When the recoil ejection of HfF from the surface of hydroxylated monoclinic HfO2(-111) surface (terminal OH 2.3 nm⁻², bridging OH 2.3 nm⁻²) after OH-to-F substitution of 3.1 nm⁻² (HfF given 22.6 eV along the outward surface normal as one unit, bound by 5 Hf-O and 1 Hf-F bonds, Hf 1.85 Å beneath the top atom, 1.31 nm² cell, T = 0 K, one MD run, leaving fragment counted as the kicked atoms and any ligands that stayed on them, without those that detached) is calculated with r2SCAN molecular dynamics (remark: may be off, as the trajectory didn't conserve energy well), the greatest force pulling the departing fragment back is 8.10 eV/Å and the rise of the departing fragment at the greatest force is 2.18 Å.